First-principles data

r2SCAN run on CaZnSn (space group Pnma, #62), (001) slab, thickness t = 7.9 Å finished: surface energy = 0.89 J m⁻²
PBEsol run on Sc4RuAg3 (space group P4/mmm, #123), (110) slab, thickness t = 11.5 Å finished: surface energy = 1.43 J m⁻²
HSE06 run on Ta4AuSiC2 (space group P-6m2), (11-20) surface, 7.9 Å film (remark: doubtful: it includes the strain energy of another functional's geometry) finished: surface energy = 2.68 J m⁻²
PBEsol run on BaMg2Au (space group R3m, #160), (11-20) slab, thickness t = 9.6 Å finished: surface energy = 0.65 J m⁻²
r2SCAN run on Hf4AuSnN2 (space group P-6m2), (11-20) surface, 8.1 Å film finished: surface energy = 1.74 J m⁻²
PBEsol+D3(BJ) run on ordered Mg0.2Cd0.8S (space group I-4m2, #119), (100) slab, thickness t = 8.2 Å (remark: doubtful: it includes the strain energy of another functional's geometry) finished: surface energy = 0.66 J m⁻²
r2SCAN+SOC run on HfTi5In6 (space group Immm, #71), (001) slab, thickness t = 19.0 Å finished: surface energy = 1.36 J m⁻²
HSE03 run on FePt5 (space group P-62m, #189), (10-10) slab, thickness t = 4.1 Å (remark: doubtful: it includes the strain energy of another functional's geometry) finished: surface energy = 1.99 J m⁻²
r2SCAN run on Y3Ag3Si2Ge (space group P-62m, #189), (10-10) slab, thickness t = 12.1 Å finished: surface energy = 1.56 J m⁻²
TM run on SrAl2TiO6 (space group C2/c), (001) surface, 8.3 Å film (remark: doubtful: it includes the strain energy of another functional's geometry) finished: surface energy = 1.18 J m⁻²
HSE06 run on Y2PtTe (space group R-3m, #166), (11-20) slab, thickness t = 6.1 Å (remark: doubtful: it includes the strain energy of another functional's geometry) finished: surface energy = 0.93 J m⁻²
PBEsol run on AuSnAs (space group C2, #5), (100) slab, thickness t = 13.3 Å finished: surface energy = 0.44 J m⁻²
MACE-MPA-0 (machine-learned potential) run on V6Mo2Mn (space group C2/m, #12), (001) slab, thickness t = 12.6 Å finished: surface energy = 3.22 J m⁻²
r2SCAN run on AuCu5 (space group Cmmm, #65), (100) slab, thickness t = 3.7 Å finished: surface energy = 1.58 J m⁻²
HSE06 run on LiBaBi (space group P63/mmc), (11-20) surface, 5.0 Å film finished: surface energy = 0.52 J m⁻²
PET-OMat-S (machine-learned potential) run on HfCuSiAs (space group P4/nmm, #129), (100) slab, thickness t = 3.6 Å finished: surface energy = 1.29 J m⁻²
LDA run on PdCuZnAl (space group P4mm, #99), (110) slab, thickness t = 6.4 Å (remark: doubtful: it includes the strain energy of another functional's geometry) finished: surface energy = 1.71 J m⁻²
PBEsol run on Ag3GaAl2 (space group Pmmn, #59), (010) slab, thickness t = 4.4 Å finished: surface energy = 1.21 J m⁻²
BEEF-vdW run on Zr3NbN3 (space group Cmcm, #63), (110) slab, thickness t = 12.6 Å (remark: doubtful: it includes the strain energy of another functional's geometry) finished: surface energy = 2.85 J m⁻²
LDA run on HfNbCSn (space group P63mc, #186), (11-20) slab, thickness t = 8.1 Å (remark: doubtful: it includes the strain energy of another functional's geometry) finished: surface energy = 2.36 J m⁻²
PBEsol run on Zr2Ni2Sn (space group P42/mnm, #136), (100) slab, thickness t = 10.5 Å finished: surface energy = 2.08 J m⁻²
MACE-MPA-0+D3(BJ) (machine-learned potential) run on TiGeN2O (space group Cc, #9), (010) slab, thickness t = 6.0 Å finished: surface energy = 1.38 J m⁻²
HSEsol run on CuBi3O6 (space group P2/m, #10), (110) slab, thickness t = 6.3 Å (remark: doubtful: it includes the strain energy of another functional's geometry) finished: surface energy = 0.28 J m⁻²
HISS run on Ti5Ru4Al (space group P4/mmm, #123), (110) slab, thickness t = 8.7 Å (remark: doubtful: it includes the strain energy of another functional's geometry) finished: surface energy = 2.75 J m⁻²
MACE-MPA-0 (machine-learned potential) run on Fe4Pt4Ni (space group I4/mmm), (100) surface, 16.1 Å film finished: surface energy = 2.19 J m⁻²
r2SCAN+D3(BJ) run on alpha-cristobalite germanium dioxide (space group P41212, #92), (001) slab, thickness t = 10.8 Å (remark: doubtful: it includes the strain energy of another functional's geometry) finished: surface energy = 1.79 J m⁻²
PET-OMat-S (machine-learned potential) run on RbNa2Bi (space group Pmmn, #59), (010) slab, thickness t = 10.8 Å finished: surface energy = 0.23 J m⁻²
HSE06 run on Ti5ZnSb2 (space group I4/mcm), (100) surface, 10.4 Å film (remark: doubtful: it includes the strain energy of another functional's geometry) finished: surface energy = 1.65 J m⁻²
r2SCAN run on Hf4In2BN (space group P-3m1, #164), (10-10) slab, thickness t = 14.4 Å finished: surface energy = 2.31 J m⁻²
SevenNet-l3i5 (machine-learned potential) run on CuGeO3 (copper germanate) (space group P21/c, #14), (010) slab, thickness t = 10.1 Å finished: surface energy = 0.78 J m⁻²
PBEsol run on α-CV2, (110) slab, thickness t = 7.1 Å finished: surface energy = 3.39 J m⁻²
MS-PBEl run on TaMoAs2 (space group P-3m1, #164), (10-10) slab, thickness t = 5.7 Å (remark: doubtful: it includes the strain energy of another functional's geometry) finished: surface energy = 1.23 J m⁻²